DFT results

With DFT (LDA), we obtain for HfTiTe4 (P-3m1) (-1.5% uniaxial strain along [11-20]) a DOS within ~0.2 eV of E_F of 0.416 states/eV per atom.